First-principles data

We ran DFT-HSE06 on Zn on Mg's site in MgO [Fm-3m] (charge +1, spin 1/2, about D2h symmetry, nucleus: Zn with 6 O at 2.02 to 2.13 Å, part of the defect, 2.02 Å from the atom with the most spin) (remark: the sign means little, as η is near 1) and found that its quadrupole coupling eQVzz/h of ⁶⁷Zn is -21.7 MHz and its field-gradient asymmetry η is 0.98. We ran PBEsol on HSE06 geometries on F on O's site next to Zn on In's site in bixbyite In2O3 [Ia-3] (charge +1, spin 1/2, on the In site with 6 O at a mean 2.19 Å, about C1 symmetry, nucleus: Zn with 5 O at 2.04 to 2.12 Å, part of the defect, 2.06 Å from the atom with the most spin) and found that its quadrupole coupling eQVzz/h of ⁶⁷Zn is 13.5 MHz and its net spin on the atom (in its Voronoi cell) is 0.060 electrons. We ran PBEsol on HSE06 geometries on Na on Zn's site next to S on O's site in wurtzite ZnO [P63mc] (charge 0, spin 1/2, about C3v symmetry, nucleus: Zn with 4 O at 1.98 Å, 3.15 Å from the atom with the most spin) (remark: this charge is never the stable one; not a gapped ground state in this method) and found that its quadrupole coupling eQVzz/h of ⁶⁷Zn is 1.55 MHz and its net spin on the atom (in its Voronoi cell) is 0.001 electrons. When a defect pair of a zinc dopant on a gallium site and an aluminum dopant on a gallium site in monoclinic Ga2O3 (charge 0, spin 1/2, on the Ga site with 4 O at a mean 1.84 Å and the Ga site with 6 O at a mean 2.00 Å, about C1 symmetry, nucleus: Zn with 4 O at 1.89 to 2.03 Å, part of the defect, 2.03 Å from the atom with the most spin) is calculated with PBEsol on HSE06 geometries, the quadrupole coupling eQVzz/h of ⁶⁷Zn is 22.1 MHz and the net spin on the atom (in its Voronoi cell) is 0.018 electrons. We ran DD-PBE0 on HSE06 geometries on a zinc dopant on a boron site in c-BN (charge +1, spin 1, about C3v symmetry, nucleus: Zn with 4 N at 1.79 to 1.83 Å, part of the defect, 1.83 Å from the atom with the most spin) and found that its quadrupole coupling eQVzz/h of ⁶⁷Zn is -45.4 MHz and its net spin on the atom (in its Voronoi cell) is 0.142 electrons. When Mn on Ga's site next to Zn on Ga's site in wurtzite GaN [P63mc] (charge 0, spin 3/2, about Cs symmetry, nucleus: Zn with 4 N at 2.00 to 2.13 Å, part of the defect, 3.2 Å from the atom with the most spin) is calculated with DD-PBE0 on HSE06 geometries, the quadrupole coupling eQVzz/h of ⁶⁷Zn is 22.3 MHz and the net spin on the atom (in its Voronoi cell) is 0.003 electrons. When Zn on Si's site next to interstitial Cr in diamond cubic Si [Fd-3m] (charge +1, spin 3/2, about C3v symmetry, nucleus: Zn with 4 Si at 2.28 to 2.55 Å and 1 Cr at 2.45 Å, part of the defect, 2.45 Å from the atom with the most spin) is calculated with DD-PBE0 on HSE06 geometries (remark: may be spin-contaminated), the quadrupole coupling eQVzz/h of ⁶⁷Zn is -50.0 MHz and the net spin on the atom (in its Voronoi cell) is -0.097 electrons. When an oxygen divacancy in monoclinic InGaZnO4 [No. 10] (Ga and Zn ordered in rows, charge +1, spin 1/2, on the O site with 3 In and 1 Zn at a mean 2.12 Å and the O site with 3 In and 1 Zn at a mean 2.12 Å, about C2h symmetry, nucleus: Zn with 4 O at 1.93 to 2.17 Å, 3.75 Å from the atom with the most spin, mean of 2 alike) is calculated with DFT-HSE06 (remark: this charge is never the stable one), the quadrupole coupling eQVzz/h of ⁶⁷Zn is 31.5 MHz, the field-gradient asymmetry η is 0.07, the net spin on the atom (in its Voronoi cell) is 0.074 electrons, the net s spin on the atom (in its PAW sphere) is 0.004 electrons, the net p spin on the atom (in its PAW sphere) is 0.007 electrons and the net d spin on the atom (in its PAW sphere) is 0.005 electrons. When Zn on Al's site next to Zn on Al's site in wurtzite AlN [P63mc] (charge 0, spin 1, about Cs symmetry, nucleus: Zn with 4 N at 1.97 to 2.20 Å, part of the defect, 2.2 Å from the atom with the most spin) is calculated with r2SCAN on HSE06 geometries (remark: sensitive to the k-mesh), the quadrupole coupling eQVzz/h of ⁶⁷Zn is 50.5 MHz and the net spin on the atom (in its Voronoi cell) is 0.058 electrons.